Computed values

Within r2SCAN, Sb at the Ge position (site 4 of 6) in Ge$_3$Si [P2$_1$/m] (1 in 24) is found to have a unit cell dimension a of 6.944 angstrom, a b-axis length of 3.980 angstrom, a lattice parameter c of 13.00 angstrom, an average bond length at the dopant site (4 nearest neighbors) of 2.611 angstrom and a lattice volume change on a per-atom basis of 1.934 %.
Within r²SCAN+D3(BJ), 2H-WSe$_2$ is found to have a unit cell dimension a of 3.299 angstrom, a lattice parameter c of 13.07 angstrom, a crystal density of 9.210 g/cm³, an average nearest-neighbor distance of 2.530 angstrom and a mean Se–neighbor distance (3 nearest neighbors) of 2.530 angstrom. When it is measured, a = 3.28, c = 12.98 Å (hexagonal) and the density is 9.2 g/cm³.